Within DFT (r2SCAN), silicon hopping between interstitial positions in tetragonal elemental tantalum (Ta) (P42/mnm) (remark: not checked against measurements; activation energies built on it missed their lab check) is found to have an activation energy for migration in three dimensions of 1.20 eV.

Within one-shot HSE06 on r²SCAN+rVV10 orbitals and geometries, an m-ZrO2 (001) slab in vacuum (P21/c, 8 cation layers) (27 Å² surface cell, 2 × (one O swapped for 2 F) on each of the top and bottom faces) (remark: not checked against measurements) is found to have a surface formation energy (mean of both faces, relative to the crystal and free HF and H2O at 0 K) of -0.97 J m-2, a formation energy relative to bulk monoclinic P21/c and gas-phase HF and H2O at 0 K of -203.2 meV per cation, a formation energy of the F-substituted slab from the clean slab and HF with loss of H2O, per O replaced by 2 F (negative if favourable) of -2.052 eV and a ΔIP vs. bare film (bulk VBM reference, mean of both surfaces) of 1.74 eV.

An O atom (bonded to 1 In, 1 Ga and 2 Zn at 1.87 to 2.29 Å) in low-density amorphous InGaZnO4 (5.53 g/cm³) (non-defective cell, melt-quench realization 6) was studied in LAK on r²SCAN geometries (remark: such values missed their lab check; a learned potential made the glass), where its ¹⁷O quadrupolar coupling constant C_Q equals 1.46 MHz.

single Cu atom on free-standing ML 1H-WS2 with one empty S column (as-landed position, N_sheet = 79 with PBC) was studied in HSE06+rVV10 on r²SCAN+rVV10 geometries, where its HOMO energy relative to the vacuum level on the atom's side equals -5.11 eV and its lowest unoccupied eigenvalue aligned to the electrostatic vacuum potential on the atom's side equals -4.22 eV.

Within rev-vdW-DF2//r²SCAN+rVV10, CF3COOH adsorbed on bare W(110) (1.13 nm² cell) (remark: this method missed its lab check on desorption) is found to have a molecular adsorption energy (negative if bound) of -2.15 eV.

Within LAK + a wind-force scattering model, the jump of one solute Zn atom into a neighboring Au vacancy in Au (Fm-3m) (2.92 Å jump with fractional vector 0, 0.5, 0.5) (remark: the same calculation in r2SCAN missed its lab check) is found to have a wind effective charge–resistivity product K for current along the hop direction (negative if the atom is pushed with the electrons) of -118 micro-ohm cm.

Within DFT (r2SCAN), an added Be atom in a-Al2O3 (charge state +2, averaged over cells) (remark: a learned potential made the glass) is found to have an atoms-in-molecules charge of Be in the pre-migration state of 1.76 e, a net spin moment at the start of migration of 0 Bohr magnetons, a minimum Be–neighbour separation at the beginning of the migration path of 1.55 angstrom and a strain energy of the glass in the initial state of migration of 3.81 eV.

Within rev-vdW-DF2 with spin-orbit coupling, an α-In2Se3-type Ga2Se3 bilayer with AcBbA BcCaB stacking and the fourfold-coordinated cations of both layers next to the interface (registry given bottom first, anions in caps) (remark: not checked against measurements) is found to have an avg. ESP at upper-layer atoms minus avg. ESP at lower-layer atoms of -26.0 mV.

the gas-phase dissociation Si(NH2)(OMe)⁺ → Si(NH2)⁺ + OCH3 was studied in ωB97M-V//ωB97X-D3(BJ) (remark: not checked against measurements), where its energy change on dissociation at 0 K equals 2.86 eV.

Within ωB97M-V//ωB97X-D3(BJ), gaseous FeCp2 (name: bis(cyclopentadienyl)iron) (remark: the ion is at best metastable) is found to have a Fe 3d weight in the excess-electron MO of the relaxed anion of 85 %, a Fe 4s weight in the excess-electron MO of the relaxed anion of 11 % and an RMS radius of the excess-electron orbital in the relaxed anion of 1.1 angstrom.

Within HISS, a hafnium vacancy defect in monoclinic hafnium(IV) oxide (N↑ − N↓ equivalent to 1 μB at q = -3 and 0 μB at q = -4) (remark: one charge is never the lowest (negative U); the host also self-traps holes; such values missed their lab check) is found to have a spectral width of the emission at T = 0 K (h⁺ capture, initial q = -4) of 0.54 eV.

Within a collision-limit estimate on ωB97M-V//PBE0-D3(BJ), the gas-phase reaction [GeF2]2 → 2 GeF2 (remark: not checked against measurements) is found to have an upper bound on log10(k∞/s⁻¹) at 200 °C of 7.7, an upper bound on log10(k∞/s⁻¹) at 300 °C of 9.5 and an upper bound on log10(k∞/s⁻¹) at 400 °C of 10.7.

Within LAK on r²SCAN geometries, an O atom (bonded to 1 In, 1 Ga and 1 Zn; 3.45 Å from the defect) at interstitial H (charge -1; as H on metal; nearest metals Zn at 1.8 Å, In at 1.9 Å, Zn at 2.8 Å, Ga at 3.0 Å and Zn at 3.2 Å) in amorphous In-Ga-Zn oxide (In:Ga:Zn = 1:2:1) (remark: such values missed their lab check; a learned potential made the glass; usually not the lowest form at this charge; includes a lasting rearrangement of the glass) is found to have a ¹⁷O quadrupolar coupling constant C_Q of 4.53 MHz.

A C atom (in CH3OS; bonded to 3 H and S) of reacted MeSO3H (split into CH3OS (on Mo), O (on Mo) and OH (on Mo)) on Mo(110) (clean surface) (adsorbate coverage of 0.89 per nm²) was studied in r²SCAN on r²SCAN+rVV10 geometries (remark: other products may be lower), where its Bader charge on C in the ground state equals -0.13 e, its Bader charge of C with the core hole (hole charge included) equals -1.12 e and its increase in the adsorbate's Bader electron population with the core hole (an overestimate of the charge transfer) equals 0.73.

Au at the Cu(111)/β-Si3N4(0001) coincidence interface (interfacial solute density of one atom per 0.50 nm², 9:1 surface cells in coincidence at 0°, Si3N4 side strained by -0.3% and -0.3%) was studied in RPBE (remark: the same calculation in r2SCAN missed its lab check; an idealized interface, with no sites tried inside the Si3N4; the conductor would break within itself first; the fracture surfaces are metastable), where its Rice-Wang embrittlement energy per solute atom, signed negative for embrittlers and positive for cohesion enhancers, solute ending up on the Cu fracture surface equals -0.44 eV.

Within ωB97M-V/C-PCM//B3LYP-D4, the solution-phase oxidation by HO2⁻ of the Si–Si linkage in SiF3–SiH3 (a cluster mimicking silicon, with water as solvent) (3 additional explicit water molecules, 1 M etchant, stepwise oxidation) (remark: this method missed its lab check) is found to have a Gibbs energy of the fifth transition state relative to the separated reactants (Si-O forms, Si-Si breaks, O-O breaks and H transfer, 25 °C) of -19.1 kJ/mol and a ΔGPC relative to isolated reactants (T = 25 °C) of -616.8 kJ/mol.

a single Ru adatom on the Cu(111) surface alloy with 25 at.% Pd in the outermost layer was studied in transition-state theory on RPBE with r²SCAN+rVV10's prefactor (remark: not checked against measurements; the added element's arrangement is assumed), where its hopping rate per path in the easiest direction at 25 °C equals 2.6e+09 s⁻¹, its hopping rate per path in the easiest direction at 100 °C equals 9.5e+09 s⁻¹ and its hopping rate per path in the easiest direction at 250 °C equals 4.1e+10 s⁻¹.

Within ωB97M-V//ωB97X-D3(BJ), the gas-phase ion-pair formation e⁻ + C2F5I → CF3CFI⁺ + F⁻ + e⁻ (parent molecule: pentafluoroiodoethane) (remark: not checked against measurements) is found to have a thermochemical threshold at 0 K of 10.13 eV.

Within ωB97M-V//r²SCAN+rVV10, GaMe3 adsorbed on α-cristobalite SiO2(101) with 4.9 F per nm² (molecularly adsorbed at 0.61 per nm²) (remark: not checked against measurements) is found to have an E_ads (negative for stable adsorption) of -0.46 eV.

bond scission in CH3NH2* to give CH3* and NH2* on a β-Mo2N(001) slab terminated by Mo and N atoms was studied in RPBE//rev-vdW-DF2 (remark: not checked against measurements), where its energy change of the surface reaction, each species adsorbed on its own equals -0.18 eV.

Within RPBE//rev-vdW-DF2, the surface reaction CHOH_ads → HCO_ads + H_ads on single-crystal Ni(111) (remark: not checked against measurements) is found to have an energy change of the surface reaction, each species adsorbed on its own of -0.39 eV.

Within DFT (r2SCAN), an O atom (bonded to 3 In at 2.03 to 2.21 Å) in In-Ga-O in the amorphous phase (In:Ga at. ratio 3:1) (non-defective cell, melt-quench realization 3) (remark: such values missed their lab check; a learned potential made the glass) is found to have a ¹⁷O quadrupolar coupling constant C_Q of 4.35 MHz and a quadrupolar asymmetry parameter ηQ of 0.78.

Within r²SCAN-D4/SMD//B3LYP-D4, the aqueous cleavage of the Si-Si bond of SiH2(OH)-SiH2BH3⁻ (a cluster model of boron-doped silicon) by HF2⁻ (3 additional explicit water molecules, 1 M etchant, associative mechanism) (remark: this method missed its lab check; continuum solvation is poor at so high a charge) is found to have a relative Gibbs energy of the pre-reactive complex (25 °C, separated reactants as zero) of 17.2 kJ/mol, a ΔG(separated reactants → intermediate adduct) at 25 °C of 52.4 kJ/mol, a G_rel of TS2 (Si–Si scission + 2 H transfers, 25 °C, zero at isolated reactants) of 115.1 kJ/mol and a ΔGPC relative to isolated reactants (T = 25 °C) of -95.5 kJ/mol.

Within ωB97M-V//ωB97X-D3(BJ), the gas-phase reaction e + InCl3(PH3) → PH3⁺ + InCl3 + 2e (remark: not checked against measurements) is found to have a thermochemical threshold at 0 K of 10.52 eV.